transition-state theory on r2SCAN+rVV10 (no better than guessing on published processes) predicts that the initial uptake of bis(2,4-dimethylpentadienyl)ruthenium after the inhibitor acetylacetone (enol) (100 Pa; a full layer wherever it stays) on bare Ru(0001) vs. methylated a-SiO<sub>2</sub> as a SiOCH model (2.8 nm⁻² Si-CH<sub>3</sub>, 1.4 nm⁻² OH) (P<sub>prec</sub> = 10 Pa) (remark: this method missed its lab check on sticking probabilities; first steps on ideal surfaces, not a film's selectivity; one patch of a glass that a learned potential made; the slab may have a lower form; this approach missed its lab check on selectivity; uptake on Ru(0001) may be too high; uptake on SiOCH may be too low) has a log10 of the uptake rate ratio of Ru(0001) to SiOCH at 150 °C of 0.2, a log10 of the uptake rate ratio of Ru(0001) to SiOCH at 250 °C of -0.3 and a log10 of the uptake rate ratio of Ru(0001) to SiOCH at 350 °C of -0.6.